First-principles data

Formula & Space group & Case & experiment & Functional & Result \\
\hline
MoVFeO7 & #2 & at 300 K & - & r²SCAN+U & lattice thermal conductivity along the a axis 2.5 W m⁻¹ K⁻¹; κ_lat (b axis) 1.4 W m⁻¹ K⁻¹; lattice thermal conductivity along the c axis 1.9 W m⁻¹ K⁻¹ \\
CrSrSi4O10 & #130 & at 300 K & - & r²SCAN+U & lattice thermal conductivity along the a axis 2.2 W m⁻¹ K⁻¹; κ_lat (b axis) 2.2 W m⁻¹ K⁻¹; lattice thermal conductivity along the c axis 1.0 W m⁻¹ K⁻¹ \\
buetschliite (K2CaC2O6) & - & at 300 K & - & r²SCAN & lattice thermal conductivity 2.3 W m⁻¹ K⁻¹; phonon thermal conductivity of the isotopically pure crystal 2.3 W m⁻¹ K⁻¹; κ_L at 100 nm grain size 2.0 W m⁻¹ K⁻¹; lattice thermal diffusivity 1.1 mm²/s; specific-heat-weighted anharmonic phonon linewidth in percent of frequency 3.7 \\
ErCsP2O7 & #14 & at 300 K & - & r²SCAN & lattice thermal conductivity 0.96 W m⁻¹ K⁻¹; phonon thermal conductivity of the isotopically pure crystal 0.96 W m⁻¹ K⁻¹; lattice thermal diffusivity 0.56 mm²/s; specific-heat-weighted anharmonic phonon linewidth in percent of frequency 2.8 \\
Na2S2O8 & #2 & at 300 K & - & r²SCAN & lattice thermal conductivity along the a axis 1.4 W m⁻¹ K⁻¹; κ_lat (b axis) 1.5 W m⁻¹ K⁻¹ \\
Mn4P6N12S & #217 & at 600 K & - & r²SCAN & lattice thermal conductivity 12 W m⁻¹ K⁻¹; κ_L at 100 nm grain size 5.4 W m⁻¹ K⁻¹; lattice thermal diffusivity 4.1 mm²/s \\
CuInO(PO4) & Pnma & at 600 K & - & r²SCAN & lattice thermal conductivity 2.4 W m⁻¹ K⁻¹; phonon thermal conductivity of the isotopically pure crystal 2.4 W m⁻¹ K⁻¹; κ_L at 100 nm grain size 2.0 W m⁻¹ K⁻¹; lattice thermal diffusivity 0.76 mm²/s; specific-heat-weighted anharmonic phonon linewidth in percent of frequency 4.3 \\
BeSeO3·H2O & #19 & at 300 K & - & r²SCAN & lattice thermal conductivity along the a axis 1.8 W m⁻¹ K⁻¹; κ_lat (b axis) 2.9 W m⁻¹ K⁻¹; lattice thermal conductivity along the c axis 2.9 W m⁻¹ K⁻¹ \\
quadruple perovskite CaCu3Mn4O12 & Im-3 & at 600 K & - & r²SCAN+U & lattice thermal conductivity 7.9 W m⁻¹ K⁻¹; κ_L at 100 nm grain size 5.7 W m⁻¹ K⁻¹; lattice thermal diffusivity 1.9 mm²/s \\
Ga2P3O9F3 & P63/m & at 300 K & - & r²SCAN & lattice thermal conductivity along the a axis 1.4 W m⁻¹ K⁻¹; κ_lat (b axis) 1.4 W m⁻¹ K⁻¹; lattice thermal conductivity along the c axis 3.3 W m⁻¹ K⁻¹ \\
NASICON-type NaZr2As3O12 & - & at 300 K & - & r²SCAN & lattice thermal conductivity along the c axis 1.5 W m⁻¹ K⁻¹ \\
ZnCuAgF6 & #163 & at 300 K & - & r²SCAN & lattice thermal conductivity 2.0 W m⁻¹ K⁻¹; phonon thermal conductivity of the isotopically pure crystal 2.0 W m⁻¹ K⁻¹; κ_L at 100 nm grain size 1.8 W m⁻¹ K⁻¹; lattice thermal diffusivity 0.72 mm²/s; ρc_v 2.82 MJ/(m³ K); specific-heat-weighted anharmonic phonon linewidth in percent of frequency 4.3 \\
SrSO4 & #181 & at 300 K & SrSO4 (celestite, Pnma): thermal conductivity = 1.88 W/(m K) (single crystal, 273 K, crystal orientation unknown) & r²SCAN & lattice thermal conductivity 3.0 W m⁻¹ K⁻¹; phonon thermal conductivity of the isotopically pure crystal 3.1 W m⁻¹ K⁻¹; κ_L at 100 nm grain size 2.3 W m⁻¹ K⁻¹; lattice thermal diffusivity 1.8 mm²/s; specific-heat-weighted anharmonic phonon linewidth in percent of frequency 1.9 \\
RbBO2 & #167 & at 300 K & - & r²SCAN & lattice thermal conductivity 0.85 W m⁻¹ K⁻¹; κ_L at 100 nm grain size 0.77 W m⁻¹ K⁻¹; lattice thermal diffusivity 0.50 mm²/s; specific-heat-weighted anharmonic phonon linewidth in percent of frequency 4.2 \\
BaP2O6 & P21/c & at 600 K & - & r²SCAN & κ_lat (b axis) 1.3 W m⁻¹ K⁻¹; lattice thermal conductivity along the c axis 0.84 W m⁻¹ K⁻¹ \\
YNaP2O7 & #4 & at 300 K & - & r²SCAN & lattice thermal conductivity 1.3 W m⁻¹ K⁻¹; phonon thermal conductivity of the isotopically pure crystal 1.3 W m⁻¹ K⁻¹; κ_L at 100 nm grain size 1.2 W m⁻¹ K⁻¹; lattice thermal diffusivity 0.64 mm²/s; specific-heat-weighted anharmonic phonon linewidth in percent of frequency 4.0 \\
AgSn4(PO4)6 & P-1 & at 300 K & - & r²SCAN & lattice thermal conductivity 1.7 W m⁻¹ K⁻¹; phonon thermal conductivity of the isotopically pure crystal 1.7 W m⁻¹ K⁻¹; κ_L at 100 nm grain size 1.5 W m⁻¹ K⁻¹; lattice thermal diffusivity 0.84 mm²/s; specific-heat-weighted anharmonic phonon linewidth in percent of frequency 2.5 \\
C4H8Cl2CoO2 & #15 & at 300 K & - & r²SCAN+rVV10 & lattice thermal conductivity 0.82 W m⁻¹ K⁻¹; phonon thermal conductivity of the isotopically pure crystal 0.82 W m⁻¹ K⁻¹; κ_L at 100 nm grain size 0.79 W m⁻¹ K⁻¹; lattice thermal diffusivity 0.49 mm²/s; specific-heat-weighted anharmonic phonon linewidth in percent of frequency 6.5 \\